Calculated properties

BaSrCa5Bi2SiO6 in Cmcm by DFT-HSE06 -> calculated min. direct gap 1.58 eV
rhombohedral SrMn₄P₆O₂₄ in R3̄ by r2SCAN+U -> calculated min. direct gap 2.08 eV
cubic V₂Al₃Pr₃O₁₂ in Ia3̄d by DFT-r2SCAN (remark: 4f levels left out) -> calculated min. direct gap 0.89 eV
triclinic GaSe₂ in P1̄ by DFT-HSE06 -> calculated min. direct gap 1.36 eV
rhombohedral SnCa₂GeTe₄ in R3m by r2SCAN+rVV10 -> calculated min. direct gap 1.01 eV
triclinic Sm₃Sc(HO₂)(SeO₄)₄(OH)₃·4H₂O in P1 by DFT-HSE06 (remark: 4f levels left out) -> calculated min. direct gap 4.75 eV, calculated band gap including spin-orbit coupling 4.69 eV
monoclinic Cu₃O₅B in P2₁/c by r2SCAN+U+rVV10 -> calculated min. direct gap 0.22 eV
tetragonal Zn₂Cd₂MgSe₅ in I4̄m2 by DFT-HSE06 -> calculated min. direct gap 2.09 eV, calculated band gap including spin-orbit coupling 1.96 eV
CdI2-type silicon disulfide by DFT-HSE06 -> calculated min. direct gap 2.82 eV
Cu2ZnSiSe4 in I-4 by DFT-HSE06 -> calculated min. direct gap 1.96 eV, calculated band gap including spin-orbit coupling 1.90 eV, D_calc 5.17 g/cm3, E_compound − E_competing phases -18 meV per atom [measured: Cu2ZnSiSe4 (orthorhombic wurtz-stannite, Pmn21): density = 5.25 g/cm³ (calculated from X-ray cell); Cu2ZnSiSe4 (wurtz-stannite, Pmn21): smallest direct gap = 2.35 eV (300 K), band gap = 2.2 eV (indirect, E parallel to c, extrapolated to 0 K)]
orthorhombic VP₂O₇ in I2₁2₁2₁ by DFT-HSE06 -> calculated min. direct gap 4.28 eV
tetragonal lithium metathioborate (LiBS₂) in I4̄2d by DFT-HSE06 -> calculated min. direct gap 3.38 eV
monoclinic BeRb₂GeTe₂Se₂ in C2/c by DFT-HSE06 -> calculated min. direct gap 2.08 eV
tetragonal Mo₄Zn₂LiRb₃O₁₆ in I4̄2d by DFT-HSE06 -> calculated min. direct gap 5.67 eV
reidite (ZrSiO4) in I41/a by HSEsol -> calculated min. direct gap 6.17 eV, D_calc 5.29 g/cm3, E_compound − E_competing phases 58 meV per atom [measured: density = 5.16 g/cm³ (reidite, scheelite type)]
KNa(HNO3)4(NO3)2 in P1, no spin by r2SCAN+rVV10 -> calculated min. direct gap 3.32 eV
Na2InGaTe4 in I-4 by HSE06+D3 -> calculated min. direct gap 2.29 eV, calculated band gap including spin-orbit coupling 2.10 eV, D_calc 4.67 g/cm3, E_compound − E_competing phases 64 meV per atom
HgBe3Te4 in P63mc by r2SCAN+rVV10 -> calculated min. direct gap 1.32 eV
trigonal Hf₇Ca₂O₁₆ in P3̄1c by DFT-HSE06 -> calculated min. direct gap 5.89 eV, calculated band gap including spin-orbit coupling 5.90 eV
monoclinic Al₂ZnCaGeTe₃ in P2₁ by DFT-HSE06 -> calculated min. direct gap 1.53 eV, D_calc 4.15 g/cm3, E_compound − E_competing phases 116 meV per atom
monoclinic TiSi₂O₆ in C2/c by DFT-r2SCAN -> calculated min. direct gap 4.71 eV
triclinic In₂CsTe₄ in P1̄ by DFT-HSE06 -> calculated min. direct gap 1.61 eV
CaHg2Cd2O4(OH)F in C2/m by DFT-HSE06 -> calculated min. direct gap 2.48 eV
tetragonal CaLi₂K₄SiAs₄ in I4̄2m by r2SCAN+rVV10 -> calculated min. direct gap 1.26 eV